Relaxed structures from a DFT study of C on Si's site near the interface of Al2O3 on 4H-SiC(0001)

They can include metastable forms and reference structures, such as a clean host or a free molecule. Learned potentials proposed many of the starting structures, and made any amorphous part.

A periodic cell (Al50C76H4O81Si74, charge -1, net moment 1 μB), relaxed in r2SCAN:
285
Lattice="11.0974 0 0 -0.4268 11.0892 0 0.2194 0.2714 24.2736" pbc="T T T"
C 8.18 0.777 0.123
C 10.321 3.059 0.239
C 7.312 3.723 0.222
C 4.284 4.417 0.191
C 6.485 6.632 0.218
C 0.443 8.188 0.213
C 5.587 9.61 0.181
C 0.065 0.072 0.287
C 5.178 1.496 0.328
C 3.435 7.502 0.302
C 8.683 8.895 0.253
C 2.594 10.46 0.304
C 2.215 2.316 0.397
C 1.291 5.22 0.388
C 9.46 5.96 0.429
Si 6.491 0.242 0.82
Si 8.596 2.494 0.816
Si 4.744 6.171 0.781
Si 6.894 8.377 0.792
Si 0.459 1.819 0.899
Si 5.611 3.244 0.868
Si 7.729 5.428 0.91
Si 1.708 7.001 0.884
Si 3.935 9.201 0.931
Si 0.878 9.882 0.895
Si 9.01 10.665 0.855
Si 3.501 1.053 1.011
Si 2.637 4.038 1.015
Si 9.914 7.682 0.995
Si 10.702 4.723 1.067
C 6.495 0.261 2.726
C 4.741 6.208 2.714
C 6.912 8.41 2.692
C 9.043 10.653 2.734
C 0.497 1.788 2.787
C 8.584 2.491 2.756
C 5.61 3.238 2.778
C 7.733 5.448 2.79
C 1.756 6.961 2.787
C 9.885 7.691 2.843
C 3.911 9.21 2.81
C 0.926 9.911 2.78
C 3.493 1.04 2.856
C 2.616 4.015 2.856
C 10.712 4.724 2.893
Si 1.767 0.543 3.43
Si 9.869 1.274 3.403
Si 6.875 1.956 3.426
Si 8.985 4.205 3.443
Si 6.022 4.974 3.4
Si 3.051 5.75 3.424
Si 8.162 7.186 3.416
Si 5.205 7.937 3.368
Si 2.206 8.691 3.424
Si 10.305 9.428 3.428
Si 7.351 10.12 3.415
Si 3.911 2.78 3.453
Si 0.908 3.496 3.469
Si 0.062 6.466 3.468
Si 4.407 10.919 3.474
C 7.441 10.029 5.207
C 1.772 0.55 5.314
C 9.871 1.269 5.296
C 3.882 2.791 5.33
C 0.905 3.498 5.341
C 8.976 4.181 5.324
C 6.019 4.977 5.295
C 3.049 5.742 5.315
C 0.068 6.455 5.341
C 8.176 7.15 5.303
C 5.203 7.94 5.271
C 2.245 8.712 5.312
C 10.352 9.416 5.309
C 6.774 1.876 5.386
C 4.471 11.013 5.403
Si 3.479 1.065 5.946
Si 0.472 1.767 5.936
Si 8.537 2.441 5.936
Si 5.59 3.255 5.942
Si 2.609 4.018 5.944
Si 10.703 4.718 5.945
Si 7.73 5.454 5.926
Si 4.761 6.232 5.924
Si 1.782 6.976 5.945
Si 9.873 7.698 5.92
Si 6.922 8.451 5.885
Si 3.974 9.218 5.931
Si 0.936 9.911 5.933
Si 8.998 10.614 5.885
C 6.143 0.603 6.082
C 6.389 0.362 7.624
C 3.445 1.064 7.823
C 0.473 1.781 7.821
C 8.565 2.521 7.816
C 5.595 3.295 7.824
C 2.608 4.015 7.83
C 10.71 4.737 7.828
C 7.731 5.487 7.811
C 4.747 6.237 7.816
C 1.762 6.962 7.831
C 9.867 7.708 7.803
C 6.876 8.443 7.789
C 3.893 9.188 7.817
C 0.913 9.912 7.819
C 9.005 10.658 7.785
Si 8.108 0.783 8.361
Si 5.159 1.563 8.408
Si 10.274 3.001 8.432
Si 4.319 4.516 8.446
Si 9.434 5.992 8.441
Si 6.459 6.726 8.444
Si 3.47 7.466 8.45
Si 0.472 8.187 8.447
Si 8.573 8.939 8.42
Si 5.607 9.702 8.384
Si 2.609 10.427 8.448
Si 10.712 11.135 8.423
Si 2.178 2.288 8.451
Si 7.304 3.783 8.453
Si 1.323 5.236 8.457
C 8.095 0.784 10.285
C 5.167 1.567 10.29
C 10.262 2.994 10.318
C 4.319 4.505 10.345
C 9.451 6.01 10.317
C 6.46 6.717 10.338
C 0.478 8.174 10.347
C 8.57 8.943 10.304
C 5.588 9.687 10.322
C 10.719 11.125 10.313
C 2.187 2.293 10.365
C 7.315 3.807 10.374
C 1.321 5.218 10.367
C 3.453 7.46 10.353
C 2.604 10.437 10.356
Si 0.463 1.768 10.901
Si 8.541 2.501 10.874
Si 5.613 3.279 10.917
Si 2.616 4.016 10.948
Si 10.681 4.736 10.941
Si 4.759 6.237 10.948
Si 3.883 9.187 10.937
Si 0.9 9.895 10.947
Si 8.981 10.664 10.881
Si 6.398 0.313 10.959
Si 3.482 1.078 10.952
Si 7.778 5.553 11.03
Si 1.748 6.934 10.962
Si 9.85 7.733 10.953
Si 6.869 8.444 10.974
H 0.486 1.715 12.377
H 4.725 6.211 12.442
O 8.428 2.419 12.545
O 10.578 4.676 12.528
O 9.054 10.748 12.522
O 6.188 0.377 12.602
O 3.63 1.166 12.636
O 5.604 3.204 12.595
O 2.768 4.027 12.635
O 1.827 6.884 12.632
O 9.735 7.91 12.613
O 6.9 8.312 12.58
O 3.779 9.277 12.595
O 0.883 9.7 12.599
O 7.993 5.718 12.666
Al 8.094 7.443 13.543
Al 4.256 10.842 13.461
Al 4.015 2.912 13.552
Al 9.551 1.061 13.725
Al 6.899 2.349 13.728
Al 9.349 4.122 13.654
Al 1.996 8.494 13.67
Al 10.145 9.448 13.677
Al 2.547 5.431 13.924
O 10.312 2.634 14.134
O 10.464 11.131 14.399
O 7.957 1.032 14.604
O 5.13 1.95 14.633
O 7.73 3.773 14.575
O 8.68 8.922 14.613
O 2.71 10.14 14.589
O 3.929 4.4 14.731
O 2.871 7.091 14.727
O 0.457 8.77 14.768
O 2.017 1.681 14.878
Al 1.081 11.054 14.852
Al 0.694 2.809 15.049
O 1.258 4.558 14.959
O 9.754 5.24 15.048
O 5.153 10.46 15.124
O 7.611 6.827 15.231
Al 7.934 5.14 15.717
Al 6.683 11.181 15.774
Al 0.129 5.498 15.976
Al 3.819 9.617 16.049
Al 4.733 1.385 16.243
Al 8.139 8.385 16.217
Al 4.435 4.399 16.416
Al 2.833 7.167 16.485
O 10.952 2.397 16.633
O 0.965 6.897 16.622
Al 0.363 8.624 16.594
O 0.579 10.675 16.606
O 6.226 4.383 16.755
O 4.527 8.003 16.821
O 2.306 8.886 16.837
O 6.393 1.383 16.892
O 7.358 10.013 16.898
O 3.468 11.122 17.012
O 4.043 2.78 17.137
O 9.696 8.462 17.149
O 8.876 5.064 17.312
O 3.245 5.538 17.266
Al 0.229 0.942 17.549
O 0.336 4.711 17.635
Al 6.843 2.947 17.692
O 7.285 7.44 17.713
Al 10.03 3.573 17.752
Al 1.919 10.441 17.846
O 8.523 2.626 18.087
Al 5.622 7.775 18.205
O 1.841 1.096 18.366
Al 1.871 5.171 18.415
Al 8.637 6.474 18.36
O 9.649 11.23 18.532
Al 3.272 2.114 18.581
O 0.58 9.066 18.616
Al 7.119 10.307 18.684
O 5.539 9.476 18.888
Al 9.899 9.073 18.984
O 10.625 2.625 19.239
O 2.369 3.557 19.201
O 2.7 9.987 19.338
Al 9.146 1.461 19.402
O 6.155 3.455 19.358
O 9.823 7.231 19.418
O 7.366 0.807 19.549
O 4.597 1.184 19.473
O 5.354 6.454 19.517
O 8.18 9.288 19.607
O 1.693 6.432 19.685
Al 4.307 10.466 19.676
O 8.132 5.503 19.765
Al 1.778 8.424 19.842
Al 6.472 5.11 19.95
Al 1.006 2.838 20.121
Al 5.913 2.045 20.461
O 3.368 8.121 20.626
Al 9.438 6.281 20.927
O 10.203 9.707 20.918
O 1.526 1.364 21.032
Al 4.426 6.888 21.071
O 9.62 1.155 21.202
O 0.679 4.176 21.2
Al 1.512 5.806 21.438
Al 8.524 9.182 21.408
O 4.517 10.319 21.436
Al 11.161 0.254 21.487
O 1.364 9.108 21.527
O 4.423 2.549 21.607
O 3.427 5.462 21.611
O 11.033 6.846 21.731
O 8.287 7.391 21.712
O 7.208 2.333 21.789
O 6.449 5.137 21.784
O 5.734 7.873 21.851
O 9.253 4.685 22.019
O 7.274 10.353 21.965
Al 2.978 1.435 22.143
Al 3.027 9.332 22.063
Al 8.264 0.937 22.391
Al 7.66 3.947 22.533
Al 5.758 9.593 22.496
Al 3.948 4.056 22.636
Al 6.889 6.779 22.573
Al 0.011 8.51 22.551
Al 10.845 4.195 22.755
O 2.775 10.958 23.047
O 0.425 0.362 23.134
O 3.534 8.046 23.144
O 9.389 9.148 23.105
O 2.61 2.813 23.19
O 1.228 5.256 23.229
H 5.365 1.762 23.509
H 9.729 6.278 23.615

A periodic cell (Al50C76H4O81Si74, charge +1, net moment 1 μB), relaxed in r2SCAN:
285
Lattice="11.0974 0 0 -0.4268 11.0892 0 0.2194 0.2714 24.2736" pbc="T T T"
C 8.178 0.777 0.119
C 10.319 3.06 0.24
C 7.311 3.724 0.22
C 4.283 4.418 0.19
C 6.482 6.632 0.216
C 0.44 8.191 0.205
C 5.585 9.609 0.181
C 0.063 0.073 0.286
C 5.177 1.497 0.33
C 3.433 7.507 0.308
C 8.677 8.895 0.253
C 2.592 10.464 0.299
C 2.216 2.318 0.392
C 1.289 5.22 0.384
C 9.458 5.961 0.427
Si 6.49 0.241 0.792
Si 8.595 2.496 0.801
Si 4.741 6.172 0.77
Si 6.892 8.376 0.775
Si 9.007 10.664 0.839
Si 0.458 1.821 0.887
Si 5.611 3.248 0.853
Si 7.729 5.429 0.897
Si 1.702 7.003 0.872
Si 3.93 9.206 0.925
Si 0.876 9.88 0.881
Si 3.497 1.054 1.001
Si 2.635 4.04 1.005
Si 9.915 7.682 0.98
Si 10.701 4.724 1.058
C 6.489 0.266 2.721
C 4.739 6.209 2.715
C 6.91 8.409 2.695
C 9.041 10.652 2.737
C 0.495 1.787 2.787
C 8.58 2.491 2.764
C 5.606 3.24 2.778
C 7.731 5.449 2.787
C 1.753 6.962 2.785
C 9.884 7.69 2.838
C 3.91 9.214 2.82
C 0.924 9.912 2.776
C 3.491 1.043 2.856
C 2.614 4.015 2.854
C 10.71 4.725 2.892
Si 7.341 10.127 3.343
Si 1.764 0.542 3.417
Si 9.871 1.281 3.394
Si 6.867 1.964 3.399
Si 3.906 2.785 3.442
Si 8.985 4.211 3.436
Si 6.021 4.976 3.387
Si 3.046 5.751 3.417
Si 8.165 7.182 3.396
Si 5.196 7.933 3.36
Si 2.199 8.689 3.417
Si 10.309 9.424 3.408
Si 4.398 10.927 3.449
Si 0.906 3.499 3.462
Si 0.06 6.466 3.461
C 7.449 10.019 5.2
C 1.78 0.545 5.31
C 9.87 1.285 5.297
C 3.885 2.787 5.327
C 0.904 3.503 5.339
C 8.971 4.197 5.323
C 6.023 4.968 5.29
C 3.042 5.742 5.312
C 0.059 6.462 5.338
C 8.167 7.179 5.292
C 5.186 7.939 5.273
C 2.226 8.713 5.311
C 10.321 9.423 5.298
C 6.785 1.82 5.388
C 4.527 11.004 5.403
Si 0.482 1.782 5.944
Si 2.601 4.024 5.949
Si 7.724 5.466 5.932
Si 4.744 6.221 5.931
Si 9.869 7.7 5.928
Si 6.882 8.41 5.919
Si 3.947 9.199 5.95
Si 0.922 9.914 5.939
Si 9.036 10.654 5.92
Si 3.46 1.082 5.953
Si 8.553 2.466 5.957
Si 5.571 3.272 5.951
Si 10.704 4.726 5.951
Si 1.772 6.973 5.951
C 6.172 0.574 6.065
C 6.407 0.345 7.568
C 3.45 1.057 7.816
C 0.473 1.782 7.823
C 8.569 2.535 7.822
C 5.6 3.289 7.817
C 2.608 4.013 7.83
C 10.709 4.742 7.83
C 7.727 5.498 7.809
C 4.742 6.234 7.816
C 1.755 6.96 7.832
C 9.859 7.713 7.802
C 6.867 8.451 7.794
C 3.877 9.182 7.82
C 0.9 9.912 7.818
C 8.996 10.666 7.792
Si 8.122 0.809 8.377
Si 5.142 1.579 8.418
Si 10.281 3.012 8.448
Si 8.572 8.94 8.434
Si 5.581 9.685 8.397
Si 10.714 11.142 8.443
Si 2.175 2.292 8.462
Si 7.307 3.795 8.469
Si 4.312 4.518 8.459
Si 1.32 5.236 8.469
Si 9.433 5.996 8.451
Si 6.449 6.723 8.461
Si 3.458 7.456 8.464
Si 0.466 8.185 8.458
Si 2.595 10.419 8.46
C 8.092 0.787 10.28
C 5.174 1.557 10.276
C 10.263 2.994 10.324
C 4.319 4.502 10.346
C 9.447 6.012 10.318
C 6.455 6.72 10.339
C 0.473 8.172 10.347
C 8.567 8.947 10.305
C 5.584 9.687 10.309
C 10.718 11.126 10.32
C 2.19 2.29 10.363
C 7.313 3.811 10.375
C 1.319 5.216 10.37
C 3.45 7.456 10.356
C 2.599 10.433 10.353
Si 0.466 1.769 10.915
Si 8.54 2.506 10.889
Si 5.615 3.279 10.929
Si 3.88 9.184 10.944
Si 8.98 10.666 10.894
Si 6.401 0.305 10.963
Si 3.479 1.069 10.956
Si 2.614 4.014 10.961
Si 10.678 4.738 10.951
Si 7.775 5.561 11.04
Si 4.757 6.236 10.96
Si 1.743 6.933 10.975
Si 9.847 7.734 10.965
Si 6.866 8.445 10.979
Si 0.897 9.888 10.96
H 0.501 1.721 12.387
H 4.73 6.208 12.45
O 8.42 2.416 12.545
O 10.565 4.683 12.532
O 9.045 10.755 12.525
O 6.188 0.362 12.591
O 3.635 1.157 12.625
O 5.594 3.191 12.594
O 2.763 4.021 12.637
O 1.821 6.883 12.634
O 9.728 7.915 12.614
O 6.892 8.325 12.578
O 3.796 9.278 12.589
O 0.887 9.687 12.6
O 7.975 5.738 12.665
Al 4.264 10.831 13.473
Al 3.993 2.895 13.574
Al 8.082 7.453 13.555
Al 9.555 1.055 13.743
Al 6.9 2.358 13.747
Al 9.361 4.121 13.681
Al 1.978 8.48 13.696
Al 10.151 9.439 13.7
Al 2.548 5.424 13.944
O 10.321 2.63 14.129
O 10.484 11.13 14.387
O 7.957 1.033 14.605
O 5.133 1.935 14.629
O 7.735 3.779 14.572
O 8.671 8.931 14.614
O 2.709 10.138 14.582
O 3.929 4.392 14.733
O 2.868 7.087 14.73
O 2.043 1.707 14.848
O 0.447 8.744 14.773
Al 1.1 11.079 14.859
O 1.255 4.563 14.961
Al 0.702 2.815 15.053
O 9.756 5.245 15.057
O 5.161 10.449 15.119
O 7.608 6.831 15.233
Al 7.924 5.143 15.728
Al 6.687 11.175 15.776
Al 0.129 5.503 15.987
Al 3.826 9.613 16.052
Al 8.14 8.386 16.223
Al 4.742 1.386 16.25
Al 4.441 4.402 16.42
Al 2.84 7.167 16.492
O 10.962 2.391 16.628
O 0.976 6.893 16.64
Al 0.37 8.619 16.604
O 0.591 10.69 16.601
O 6.236 4.384 16.748
O 4.531 8.004 16.819
O 2.309 8.889 16.832
O 6.402 1.381 16.89
O 7.362 10.012 16.903
O 3.475 11.122 17.007
O 4.053 2.782 17.136
O 9.7 8.463 17.146
O 8.874 5.058 17.318
O 3.253 5.538 17.266
Al 0.237 0.946 17.563
O 0.338 4.706 17.638
Al 6.855 2.947 17.688
O 7.292 7.439 17.715
Al 10.035 3.567 17.75
Al 1.927 10.444 17.843
O 8.533 2.614 18.085
Al 5.628 7.774 18.198
O 1.852 1.098 18.374
Al 1.874 5.173 18.41
Al 8.644 6.471 18.362
O 9.662 11.215 18.541
Al 3.28 2.121 18.581
O 0.581 9.072 18.613
Al 7.118 10.306 18.686
O 5.543 9.472 18.892
Al 9.898 9.077 18.973
O 10.638 2.608 19.23
O 2.378 3.561 19.203
O 2.708 9.978 19.331
Al 9.154 1.453 19.399
O 6.166 3.452 19.352
O 9.825 7.237 19.419
O 4.601 1.184 19.474
O 5.358 6.449 19.508
O 7.368 0.806 19.559
O 8.185 9.294 19.611
O 1.695 6.433 19.682
Al 4.31 10.467 19.67
O 8.138 5.504 19.772
Al 1.78 8.424 19.834
Al 6.478 5.106 19.94
Al 1.016 2.834 20.113
Al 5.929 2.036 20.448
O 3.362 8.115 20.639
Al 9.441 6.284 20.922
O 10.206 9.691 20.945
O 1.532 1.362 21.038
Al 4.428 6.879 21.045
O 9.628 1.149 21.201
O 0.683 4.172 21.197
Al 1.513 5.806 21.427
Al 8.517 9.178 21.404
O 4.511 10.322 21.435
Al 11.171 0.249 21.483
O 1.367 9.124 21.523
O 4.435 2.549 21.61
O 3.429 5.464 21.614
O 11.036 6.846 21.733
O 8.289 7.39 21.718
O 7.212 2.33 21.793
O 6.446 5.132 21.783
O 5.726 7.866 21.85
O 9.255 4.684 22.026
O 7.269 10.348 21.973
Al 2.994 1.435 22.129
Al 3.027 9.332 22.054
Al 8.266 0.932 22.372
Al 7.662 3.946 22.519
Al 0 8.525 22.52
Al 5.748 9.586 22.484
Al 3.955 4.056 22.62
Al 6.885 6.773 22.56
Al 10.847 4.19 22.742
O 0.414 0.361 23.138
O 9.377 9.149 23.115
O 2.778 10.963 23.054
O 2.621 2.807 23.192
O 1.227 5.249 23.23
O 3.54 8.072 23.162
H 5.362 1.764 23.509
H 9.732 6.277 23.613

A periodic cell (Al50C76H4O81Si74, charge +1, net moment 1 μB), relaxed in r2SCAN:
285
Lattice="11.0974 0 0 -0.4268 11.0892 0 0.2194 0.2714 24.2736" pbc="T T T"
C 8.172 0.797 0.122
C 10.33 3.079 0.217
C 7.311 3.75 0.205
C 4.274 4.444 0.169
C 6.476 6.664 0.229
C 0.429 8.21 0.207
C 5.576 9.633 0.191
C 0.043 0.088 0.312
C 5.167 1.519 0.316
C 3.424 7.523 0.301
C 8.663 8.913 0.275
C 2.58 10.479 0.304
C 2.215 2.332 0.395
C 1.29 5.238 0.373
C 9.456 5.98 0.425
Si 6.48 0.272 0.791
Si 8.609 2.525 0.775
Si 5.601 3.278 0.825
Si 4.732 6.193 0.764
Si 6.88 8.408 0.801
Si 0.456 1.838 0.886
Si 7.726 5.453 0.895
Si 1.695 7.019 0.866
Si 3.918 9.217 0.922
Si 0.863 9.895 0.89
Si 8.978 10.681 0.874
Si 3.496 1.066 1.006
Si 2.635 4.057 1
Si 10.704 4.742 1.045
Si 9.907 7.7 0.986
C 6.469 0.321 2.72
C 8.611 2.531 2.708
C 5.594 3.281 2.731
C 4.727 6.226 2.708
C 6.889 8.454 2.741
C 0.493 1.797 2.786
C 2.617 4.021 2.85
C 7.727 5.48 2.787
C 1.747 6.972 2.78
C 9.873 7.709 2.845
C 3.894 9.218 2.81
C 0.901 9.924 2.788
C 8.989 10.666 2.796
C 3.493 1.043 2.867
C 10.72 4.745 2.879
Si 6.898 2.056 3.329
Si 1.763 0.551 3.426
Si 9.865 1.306 3.395
Si 3.916 2.79 3.435
Si 8.998 4.244 3.421
Si 6.013 5.001 3.378
Si 3.04 5.757 3.414
Si 8.152 7.214 3.403
Si 5.173 7.939 3.364
Si 2.18 8.697 3.413
Si 10.28 9.442 3.425
Si 7.259 10.189 3.411
Si 4.399 10.912 3.449
Si 0.908 3.509 3.458
Si 0.056 6.482 3.459
C 6.935 2.218 5.192
C 1.801 0.54 5.314
C 9.873 1.299 5.297
C 3.908 2.769 5.319
C 0.909 3.503 5.335
C 9.014 4.269 5.311
C 6.015 5.008 5.281
C 3.035 5.734 5.311
C 0.055 6.482 5.337
C 8.145 7.237 5.299
C 5.16 7.93 5.28
C 2.185 8.703 5.31
C 10.25 9.453 5.313
C 7.112 10.281 5.392
C 4.549 10.918 5.405
Si 0.498 1.773 5.941
Si 8.604 2.537 5.926
Si 5.602 3.283 5.921
Si 2.615 4.001 5.941
Si 10.726 4.746 5.948
Si 7.721 5.492 5.925
Si 4.735 6.212 5.933
Si 9.859 7.714 5.936
Si 6.839 8.413 5.947
Si 0.889 9.921 5.941
Si 8.961 10.688 5.948
Si 3.521 1.041 5.954
Si 1.762 6.961 5.952
Si 3.898 9.139 5.95
C 5.928 10.997 6.068
C 6.434 0.237 7.567
C 3.455 1.028 7.813
C 0.481 1.764 7.82
C 8.568 2.505 7.802
C 5.614 3.252 7.797
C 2.614 3.99 7.823
C 10.715 4.724 7.827
C 7.733 5.476 7.804
C 4.745 6.207 7.819
C 1.755 6.939 7.832
C 9.861 7.696 7.808
C 6.868 8.413 7.814
C 3.88 9.153 7.824
C 0.902 9.892 7.819
C 9.01 10.643 7.809
Si 8.133 0.761 8.375
Si 5.172 1.51 8.366
Si 10.283 2.987 8.441
Si 4.322 4.476 8.448
Si 8.579 8.915 8.447
Si 10.725 11.124 8.445
Si 2.187 2.268 8.454
Si 7.312 3.764 8.453
Si 1.326 5.211 8.467
Si 9.438 5.974 8.45
Si 6.455 6.681 8.47
Si 3.456 7.423 8.472
Si 0.469 8.165 8.461
Si 5.583 9.608 8.452
Si 2.598 10.397 8.46
C 5.188 1.521 10.247
C 8.095 0.762 10.278
C 10.267 2.971 10.318
C 4.326 4.47 10.337
C 9.452 5.989 10.318
C 6.461 6.688 10.347
C 0.478 8.15 10.35
C 8.569 8.923 10.316
C 5.583 9.647 10.34
C 10.722 11.105 10.322
C 2.198 2.266 10.356
C 7.32 3.785 10.363
C 1.326 5.192 10.367
C 3.453 7.426 10.362
C 2.603 10.407 10.353
Si 3.492 1.048 10.943
Si 0.473 1.749 10.911
Si 8.544 2.482 10.883
Si 5.622 3.244 10.91
Si 10.685 4.714 10.946
Si 8.984 10.646 10.897
Si 6.403 0.281 10.963
Si 2.621 3.989 10.955
Si 7.784 5.528 11.041
Si 4.761 6.2 10.96
Si 1.745 6.906 10.978
Si 9.853 7.709 10.97
Si 6.873 8.41 10.995
Si 3.872 9.153 10.958
Si 0.9 9.868 10.959
H 0.506 1.709 12.384
O 8.42 2.4 12.539
O 10.58 4.666 12.528
H 4.731 6.171 12.45
O 9.047 10.741 12.527
O 6.184 0.331 12.588
O 3.643 1.142 12.614
O 5.6 3.167 12.578
O 2.767 4.006 12.631
O 1.824 6.862 12.638
O 9.737 7.894 12.619
O 6.898 8.286 12.592
O 3.776 9.251 12.604
O 0.886 9.67 12.599
O 7.999 5.7 12.668
Al 4.258 10.82 13.473
Al 3.998 2.888 13.565
Al 8.1 7.432 13.565
Al 9.556 1.052 13.739
Al 6.904 2.356 13.745
Al 9.358 4.127 13.671
Al 1.988 8.476 13.694
Al 10.16 9.432 13.699
Al 2.55 5.423 13.937
O 10.316 2.629 14.127
O 10.488 11.128 14.382
O 7.956 1.026 14.601
O 5.135 1.934 14.625
O 7.736 3.773 14.573
O 8.682 8.919 14.614
O 2.709 10.145 14.585
O 3.934 4.392 14.724
O 2.872 7.088 14.73
O 2.043 1.711 14.842
O 0.454 8.743 14.776
Al 1.102 11.084 14.861
Al 0.7 2.818 15.046
O 1.257 4.565 14.957
O 9.757 5.246 15.052
O 5.159 10.448 15.122
O 7.61 6.823 15.237
Al 7.924 5.137 15.729
Al 6.685 11.176 15.776
Al 0.132 5.505 15.982
Al 3.824 9.619 16.057
Al 4.742 1.391 16.247
Al 8.141 8.387 16.223
Al 4.443 4.407 16.413
Al 2.841 7.171 16.491
O 10.962 2.395 16.625
O 0.977 6.895 16.641
Al 0.371 8.622 16.605
O 0.591 10.699 16.602
O 6.239 4.386 16.744
O 4.53 8.011 16.821
O 2.307 8.893 16.837
O 6.401 1.385 16.889
O 7.362 10.015 16.902
O 3.472 11.129 17.009
O 4.054 2.787 17.131
O 9.701 8.467 17.146
O 8.878 5.062 17.316
O 3.256 5.541 17.262
Al 0.236 0.954 17.566
O 0.34 4.709 17.635
Al 6.855 2.951 17.688
Al 10.037 3.572 17.748
O 7.293 7.446 17.715
Al 1.924 10.453 17.845
O 8.533 2.621 18.083
Al 5.63 7.785 18.198
O 1.85 1.107 18.38
Al 1.875 5.181 18.406
Al 8.646 6.477 18.358
O 9.661 11.22 18.543
Al 3.282 2.129 18.577
O 0.577 9.085 18.616
Al 7.117 10.316 18.686
O 5.542 9.482 18.894
Al 9.893 9.085 18.971
O 10.64 2.612 19.227
O 2.38 3.568 19.201
O 2.706 9.99 19.332
Al 9.153 1.461 19.399
O 6.165 3.465 19.351
O 9.823 7.247 19.417
O 4.601 1.194 19.473
O 5.359 6.465 19.509
O 7.366 0.817 19.557
O 8.184 9.307 19.616
O 1.694 6.449 19.673
Al 4.308 10.477 19.672
O 8.138 5.512 19.768
Al 1.777 8.436 19.833
Al 6.476 5.121 19.939
Al 1.018 2.84 20.111
Al 5.929 2.05 20.446
O 3.36 8.13 20.637
Al 9.439 6.297 20.921
Al 4.429 6.896 21.045
O 10.198 9.698 20.969
O 1.522 1.372 21.056
O 9.622 1.162 21.2
O 0.689 4.188 21.184
Al 1.514 5.825 21.418
Al 8.505 9.191 21.412
O 4.502 10.34 21.441
Al 11.161 0.263 21.497
O 1.361 9.135 21.52
O 4.43 2.564 21.604
O 3.427 5.479 21.599
O 11.033 6.861 21.732
O 8.284 7.4 21.715
O 7.212 2.346 21.791
O 6.447 5.153 21.782
O 5.723 7.885 21.855
O 9.26 4.699 22.016
O 7.259 10.366 21.975
Al 2.998 1.446 22.129
Al 3.019 9.345 22.052
Al 8.264 0.947 22.376
Al 7.666 3.966 22.508
Al -0.014 8.547 22.518
Al 5.74 9.604 22.491
Al 3.943 4.073 22.61
Al 6.882 6.793 22.568
Al 10.856 4.209 22.727
O 9.349 9.153 23.134
O 2.757 10.974 23.058
O 0.355 0.347 23.16
O 2.623 2.813 23.195
O 1.239 5.265 23.218
O 3.532 8.082 23.154
H 5.345 1.774 23.496
H 9.73 6.301 23.611
